Calculated properties

crystal, symmetry, case, method, remark, result
HfZrO4, Pc, "C on O's site, on the O site with 1 Hf + 2 Zr neighbours at a mean 2.11 Å, net spin 1 μB at charge +1 and 0 μB at charge 0, in a metastable form at charge +1", HSE06, one charge is never the lowest (negative U); such values missed their lab check, full width at half maximum of the emission band at 0 K for electron capture at charge +1 0.50 eV
diamond cubic Si, Fd-3m, "In on Si's site next to interstitial Cr, net spin 4 μB at charge +1 and 5 μB at charge 0", r2SCAN, such values missed their lab check, full width at half maximum of the emission band at 0 K for electron capture at charge +1 0.08 eV; emission linewidth at 0 K for hole capture by the 0 charge state 0.07 eV
rutile titanium dioxide, -, "Ru-on-Ti substitution (RuTi), spin-polarized, total moment 3 μB at charge state +1 and 2 μB at charge state 0, not the lowest-energy structure but a metastable one at charge state +1", HSE06, depends on the cell's size; such values missed their lab check, full width at half maximum of the emission band at 0 K for electron capture at charge +1 0.49 eV
diamond (carbon), -, "Se substitutional (SeC), net spin moment: 1 μB for charge +1, 0 μB for charge 0", r2SCAN, such values missed their lab check, full width at half maximum of the emission band at 0 K for electron capture at charge +1 0.28 eV; emission linewidth at 0 K for hole capture by the 0 charge state 0.33 eV
α-alumina, -, "Ag at an interstitial site (Ag(i)), net spin moment: 2 μB for charge +3, 1 μB for charge +2", r2SCAN, the same atoms are lower as another defect; such values missed their lab check, full width at half maximum of the emission band at 0 K for electron capture at charge +3 0.68 eV
baddeleyite-type hafnium oxide, -, "N-N pair (NO–NO), 3-fold Hf-coordinated O site (mean distance 2.08 Å) and 3-fold Hf-coordinated O site (mean distance 2.08 Å), total magnetic moment 0 μB for q = 0 and 1 μB for q = -1, metastable configuration for q = -1", HSE06, it has rearranged away from the named sites; one charge is never the lowest (negative U); the host also self-traps holes; such values missed their lab check, emission linewidth at 0 K for hole capture by the -1 charge state 0.51 eV
4H-silicon carbide, P63mc, "Mg-Mg pair (MgSi–MgSi), hk configuration on the Si sublattice, M = 2 μB (q = 0) and 3 μB (q = -1), metastable geometry in the 0 charge state", DD-r2SCAN, may be a broken-symmetry spin state; the spin is unsure; such values missed their lab check, full width at half maximum of the emission band at 0 K for electron capture at charge 0 0.36 eV; emission linewidth at 0 K for hole capture by the -1 charge state 0.32 eV
wurtzite AlN, P63mc, "Ir on Al's site, net spin 1 μB at charge +1 and 2 μB at charge 0", HISS, such values missed their lab check, full width at half maximum of the emission band at 0 K for electron capture at charge +1 0.55 eV; emission linewidth at 0 K for hole capture by the 0 charge state 0.52 eV